compound, symmetry, method, atomic volume [Å³/atom]
Ga4PN3, P63mc, PET-MAD-S 1.6 (machine-learned potential), 13.3